Computed values

Within DFT-r2SCAN, W$_{2}$CoPtNi$_{2}$ [P4mm] is found to have a K$_{0}$ of 255 GPa.
Within DFT-PBEsol, KReF$_{6}$ [Fm$\bar{3}$m] is found to have a K$_{0}$ of 16 GPa.
rhenium triboride [R$\bar{3}$m] was studied in SevenNet-0 (machine-learned potential) (remark: doubtful: it relaxed to a cell whose proportions differ from the given one's by over 8%), where its K$_{0}$ equals 452 GPa.
Within DFT-PBEsol, IrPb [Cmcm] is found to have a K$_{0}$ of 146 GPa.